a shorted capacitor of polar (Pca21) Hf0.5Zr0.5O2 (111) between Pt(111) electrodes (6 cation planes thick, ordered alloy, fcc Pt strained to fit the film, abrupt single-domain model, polarization counted from cubic fluorite, with 1/2 O added and 1/2 H added for each outermost cation at its top interface, polarized toward the top interface) was studied in RPBE on r2SCAN+rVV10 geometries (remark: not checked against measurements; an electrode reconstructed; an electrode reconstructed in the reference capacitor; includes any change in the interface's reconstruction), where its ΔE (stoichiometric to hydroxylated interface, O2 and H2 references, 0 K, uncorrected) equals -1.65 eV per OH added. a ferroelectric o-phase (Pca21) Hf0.5Zr0.5O2 (001) layer between two grounded O-terminated IrO2 (100) contacts (8 cation planes thick, ordered alloy, rutile IrO2 strained to fit the film, abrupt single-domain model, polarization counted from cubic fluorite, with 1/2 O added and 1/2 H added for each outermost cation at its top interface, polarized toward the top interface) was studied in PBEsol on r2SCAN+rVV10 geometries (remark: not checked against measurements; the reference film became distorted at an interface; includes any change in the interface's reconstruction), where its ΔE (stoichiometric to hydroxylated interface, O2 and H2 references, 0 K, uncorrected) equals -2.31 eV per OH added.